DFT results

[r2SCAN meta-GGA] Co2Fe3Si3 [Cmmm, #65]: magnetic moment per atom = 0.8 μ_B/atom
[HISS] HfSe3TeV [Cm, #8]: magnetic moment per atom = 0.3 μ_B/atom
[LDA (VWN)] GeTaV [P-62m, #189]: magnetic moment per atom = 0.3 μ_B/atom
[DFT-LDA] Cu2NiPd3 [P4/mmm, #123]: magnetic moment per atom = 0.2 μ_B/atom
[HSE06 hybrid DFT] RuCo2CuAl4 [I4/mmm], (100) surface, 5.9 Å film: magnetic moment per atom = 0.3 μ_B/atom
[BEEF-vdW] IrCo8 [I4/mmm], (001) surface, 7.0 Å film: magnetic moment per atom = 1.6 μ_B/atom
[GGA-PBEsol] N2TeU2(1 0 1) surface [I4/mmm, #139], thickness t = 3.7 Å: magnetic moment per atom = 0.8 μ_B/atom
[GGA-PBEsol] Ba3IrO6 [C2/m] (remark: not the ground state): magnetic moment per atom = 0.3 μ_B/atom
[r2SCAN+rVV10] Fe2Co3Ni4 [C2/m]: magnetic moment per atom = 1.5 μ_B/atom
[DFT-LDA] CrInS3 [Cmc21, #36], two-dimensional crystal, layer count 1: magnetic moment per atom = 0.6 μ_B/atom
[vdW-DF-cx] Co2NiCu2 [I4mm], (110) surface, 6.9 Å film: magnetic moment per atom = 0.8 μ_B/atom
[MS-B86bl] FeIn2Se4 [I-42m]: magnetic moment per atom = 0.6 μ_B/atom